DFT results

We ran PET-OMat-S (machine-learned potential) on monoclinic AlCoLi2O4 in P2/m and found that its volume is 8.2 Å³ per atom.

We ran r²SCAN+D3(BJ)-ATM on CrB-type YSi in Cmcm (+1.6% uniaxial strain along [100]) and found that its density of states within about 0.2 eV of the Fermi level is 0.471 states/eV per atom, its mean Fermi velocity is 4.804 10⁵ m/s, its energy relative to the unstrained cell is 2.505 meV/atom and its uniaxial stress, positive in tension is 2.341 GPa.

When Sc3In2GaN6 in P3m1 is calculated with PET-MAD-S 1.6 (machine-learned potential), the bulk modulus is 139 GPa.

When tetragonal CCrFe2Sn in P4/mmm (+3% uniaxial strain along [001]) is calculated with HSE06 (remark: doubtful), the volume is 14.5 Å³ per atom.

We ran LDA on FeB-type hafnium monosilicide and found that its formation energy is -0.90 eV per atom. Measurements on it find a formation enthalpy of -34 kcal/mol (298 K, listed as formation energy).

We ran HSE06 on TiV2Ga3 in Cmmm (+2.4% uniaxial strain along [010]) and found that its volume is 14.4 Å³ per atom.

When trigonal ordered Cd0.5Hg0.5Se in P3m1 is calculated with MN12-SX, the theoretical smallest direct gap is 0.479 eV.

We ran vdW-DF-cx on rhombohedral ordered Ba0.5Ca0.5S in R-3m and found that its formation energy is -2.38 eV per atom.

When trigonal SSeZr in P3m1 is calculated with LDA, the volume is 22.2 Å³ per atom.

When tetragonal F2GePb2Te2 in P-4m2 is calculated with PBEsol+SOC, the lowest optical phonon at the zone centre (negative if imaginary) is 14.36 cm⁻¹.

We ran HSE06 on AsNO in I212121 and found that its theoretical band gap is 3.91 eV.

We ran AM05 on KMg4Bi3 in P4/mmm and found that its hole mass (harmonic mean over directions) is 0.301 m_e, its shear modulus (Hill average) is 8.70 GPa, its Young's modulus (Hill average) is 23.18 GPa, its elastic constant C11 is 55.86 GPa and its elastic constant C12 is 11.47 GPa.

We ran r²SCAN+SOC on isoferroplatinum (FePt3) (-1.6% biaxial strain in the (001) plane) (remark: not the ground state) and found that its theoretical band gap is 0.00 eV.

We ran r²SCAN+rVV10 on WCo2 in Fd-3m (on the lattice of TaCo2) and found that its density of states within about 0.2 eV of the Fermi level is 0.911 states/eV per atom, its spin polarisation near the Fermi level is -27.90 % and its largest spin moment on one atom is 1.965 μB.

When BaTa2S6 in P-31m is calculated with HSE12s, the theoretical smallest direct gap is 2.388 eV, the hole mass (harmonic mean over directions) is 0.656 m_e, the shear modulus (Hill average) is 13.63 GPa, the Young's modulus (Hill average) is 36.91 GPa, the elastic constant C11 is 95.86 GPa and the elastic constant C12 is 52.44 GPa.

We ran r²SCAN on Sr2SSe in P4/mmm (-1.5% biaxial strain in the (110) plane) and found that its energy relative to the unstrained cell is 5.657 meV/atom and its mean in-plane stress, positive in tension is -2.041 GPa.